First-principles data

RPA@r2SCAN run on monoclinic Hf2TeSH2Br2 in Pm, monoclinic finished: ΔE_mix vs. R3m HfSHBr and R3m HfTeHBr = 9.520 meV/atom
PET-OMat-S (machine-learned potential) run on cubic V6FeIr in Pm-3, cubic finished: longitudinal sound velocity vl (polycrystalline) = 6.386 km/s, transverse sound velocity vt of the polycrystalline aggregate = 3.415 km/s, Debye temperature from elastic constants = 481.1 K
SevenNet-0 (machine-learned potential) run on Rb2NaYCl6 in Fm-3m finished: E_f = -2.18 eV atom⁻¹
HSE06+D3(BJ) run on CdHg2S2Se in C2, neutral S vacancy, 24-atom cell finished: calculated largest energy gap near the Fermi level = 1.846 eV, calculated ε(lowest unoccupied) − ε(highest occupied) = 1.846 eV